DFT results

formula & space group & case & functional & remark & result \\
\hline
initially bare Al(111), after adsorbing 29.0 H per nm² & - & 0.83 nm² cell & r²SCAN+rVV10 & a rebuilt layer, which a real surface needn't reach; from a provisional projection & mean ICOHP of the intact Al–Al back bonds before modification, for surface Al bonded to 1 H of the added atoms -1.82 eV; mean ICOHP of remaining aluminum–aluminum back bonds after the modification at surface Al attached to 1 added H -1.86 eV \\
HI adsorbed on bare NiSi(010), in the setting Pnma, whose b is the shortest axis & - & coverage 0.89 per nm², intact & RPBE & not checked against measurements; the thin slab distorts; at best metastable, as a reacted form is lower in r2SCAN+rVV10 & E$_{ad}$ (negative values indicate attraction to the surface) -0.11 eV \\
SiO$_{2}$(101) surface (α-cristobalite) bearing 4.9 OH/nm² as single silanols & - & reaction O-SiMe3* + ZrCl4 → O-ZrCl3* + SiMe3Cl (inhibitor's displacement; following O-H* + SiMe3(NMe2) → O-SiMe3* + HNMe2; the grafted Si is bonded to one O of the surface), 1.63 nm² cell & transition-state theory on rev-vdW-DF2//r²SCAN+rVV10 & not checked against measurements; a higher saddle may lie on the way & base-10 logarithm of the per-site rate (s⁻¹, per free site) of barrier crossing from the gas at 1 Torr and 100 °C -13.4; base-10 logarithm of the per-site rate (s⁻¹, per free site) of barrier crossing from the gas at 1 Torr and 200 °C -10.7; base-10 logarithm of the per-site rate (s⁻¹, per free site) of barrier crossing from the gas at 1 Torr and 300 °C -9.0; base-10 logarithm of the per-site rate (s⁻¹, per free site) of barrier crossing from the gas at 1 Torr and 400 °C -7.7; log10 of the rate constant in s⁻¹ from the adsorbed state at 100 °C -11.5; log10 of the rate constant in s⁻¹ from the adsorbed state at 200 °C -6.8 \\
gas-phase reaction Zr(MeCp)Et3 → Zr(MeCp)Et2 + Et & - & - & a collision-limit estimate on ωB97M(2)//PBE0-D3(BJ) & not checked against measurements & upper limit of log10 k∞ (k∞ in s⁻¹) at 200 °C -9.5; upper limit of log10 k∞ (k∞ in s⁻¹) at 300 °C -4.4; upper limit of log10 k∞ (k∞ in s⁻¹) at 400 °C -0.8 \\
unsupported (001) nanosheet comprising 2 cationic layers of orthorhombic Pca21-ZrO$_{2}$ & - & polar axis c, bare, faces named by its polarization as cut & r²SCAN+rVV10 & this method missed its lab check; the film left that phase as it relaxed, and what it became depends on the search & cation interlayer relaxation Δd_1,2 vs. bulk (counted from the P+ surface) 8.6 % \\
InAs:Cd (F-43m, N_Cd = 5.6×10²⁰ cm⁻³, 3.12% of In sites) & - & periodic array of neutral dopants, at the undoped r2SCAN+rVV10 lattice, no spin-orbit coupling & r2SCAN & the same calculation in HSE06 missed its lab check & increase in the optical gap ΔE$_{g}$,opt 0.390 eV; optical m* for p-type carriers 0.477 m0; unscreened plasma energy ħω_p 1.27 eV \\
interstitial oxygen near the interface between amorphous Al$_{2}$O$_{3}$ and the underlying amorphous InGa$_{3}$Zn$_{2}$O$_{8}$ & - & 1.2 Å into the amorphous Al2O3 from interface 2, bonded to 1 Ga + 1 O + 1 Zn at charge +2, bonded to 2 Al + 1 Zn at charge -2 & HISS & one site in one model; a metastable level in HSE06; the glass itself may hold the carrier; not converged with the cell's size; the same calculation in HSE06 missed its lab check & 0/-1 CTL referenced to the VBM of amorphous InGa$_{3}$Zn$_{2}$O$_{8}$ 3.27 eV \\
first intermediate (IM1) of the aqueous Sc(OH)$_{2}$(H$_{2}$O)-OSc(OH)$_{2}$(H$_{2}$O) + HF reaction (Sc–O cleavage, Sc$_{2}$O$_{3}$ cluster model) & - & 3 further explicit waters, etchant at 1 mol/L, a path on which the metal first binds the new group; at this point: with the bond whole and a new group other than water on the metal & B3LYP-D4/C-PCM & - & internuclear distance of the scissile Sc–O bond to the leaving group 2.087 Å; interatomic distance between Sc and F in the new bond 1.938 Å; angle between the newly bound group and the leaving group at the reaction center 99 ° \\
cubic Cu & Fm$\bar{3}$m, #225 & substitutional Ir on the Cu site at the (111) extrinsic stacking fault & PBEsol on r²SCAN geometries & not checked against measurements & ΔE$_{seg}$ (site adjacent to the fault plane, nearest position, negative = segregation favored) 0.027 eV; E$_{seg}$ at the most stable site near the fault, negative for binding 0.009 eV \\
amorphous InGaZnO4 & - & O atom (bonded to 3 In and 1 Zn; 2.59 Å from the defect) at an O vacancy holding one H (charge -1; as H on metal; the missing O was bonded to 2 In and 2 Zn; nearest metals Zn at 1.6 Å, Zn at 2.2 Å, In at 2.3 Å, In at 2.6 Å and Zn at 3.1 Å) & r2SCAN & not checked against measurements; a learned potential made the glass; it may ionize in a larger cell; metals trap two of the electrons, and in HSE06 such forms are almost never as stable as charge +1; includes a lasting rearrangement of the glass; without the cell's charged background, about 0.2 eV higher per unit of positive charge; with the core hole its sign may differ & initial-state oxygen 1s core-electron binding energy minus its mean value in the film without defects 0.10 eV; initial-state ΔBE(O 1s) vs. the same atom without the defect -0.17 eV \\
the transition state of the gas-phase ligand exchange Ir(acac)(CO)2 + Si2H6 → IrH(CO)2 + CH3C(O)CHC(CH3)OSiH2SiH3 & - & singlet path, step 1 of 2; acac: acetylacetonate & ωB97X-D3(BJ) & - & separation of the silicon and oxygen atoms between which the reaction forms a bond 2.95 Å; MBO(Si–O) for the bond formed during the reaction 0.00 \\
gaseous ScH2(OH)⁺ & - & doublet, rearranged, cation of: dihydrido(hydroxo)scandium & ωB97X-D3(BJ) & - & distance between the closest pair of scandium and hydrogen atoms 2.173 Å; Sc–O interatomic distance 1.808 Å \\
polar orthorhombic (Pca21) HfO2 with La on 6.25% of the cation sites and Mo on 3.12% of the cation sites & - & stress-free, one quasi-random Hf29La2MoO64 cell & PBEsol & - & mean static dielectric constant at fixed strain 25.2; static k value along the long a-axis at fixed strain 21.9; b-axis static k value at fixed strain 28.3; static dielectric constant along the polar c axis at fixed strain 25.6 \\
MoO$_{2}$Cl$_{2}$ over fluorinated c-In$_{2}$O$_{3}$(111) (bixbyite, 3.4 F_br per nm²) & - & coverage 0.56 per nm², intact & rev-vdW-DF2//r²SCAN+rVV10 & not checked against measurements; a bond of the surface opens & E$_{ad}$ (negative values indicate attraction to the surface) -1.35 eV \\
capacitor at V = 0 (film: wurtzite Zn$_{0.67}$Mg$_{0.33}$O (0001), both electrodes: TaN (111) with N termination) & - & 8 cation planes thick, ordered alloy with zigzag chains of the rarer cation, rock-salt TaN strained to fit the film, abrupt single-domain model, at the interface that the polarization points toward & r²SCAN+rVV10 & not checked against measurements; an electrode reconstructed & number of contacts from film Zn to electrode N, normalized by interface area 7.3 per nm²; length of the shortest contact between zinc in the film and nitrogen in the electrode 2.01 Å; average Zn(film)–N(electrode) contact distance 2.01 Å; number of contacts from film Mg to electrode N, normalized by interface area 3.7 per nm²; length of the shortest contact between magnesium in the film and nitrogen in the electrode 2.08 Å; average Mg(film)–N(electrode) contact distance 2.08 Å \\
the gas-phase reaction Zr(NH2)(NMe2)3 → Zr(NMe2)3 + NH2 & - & - & a collision-limit estimate on r²SCAN-D4//PBE0-D3(BJ) & not checked against measurements & upper limit of log10 k∞ (k∞ in s⁻¹) at 200 °C -26.3; upper limit of log10 k∞ (k∞ in s⁻¹) at 300 °C -18.7; upper limit of log10 k∞ (k∞ in s⁻¹) at 400 °C -13.4 \\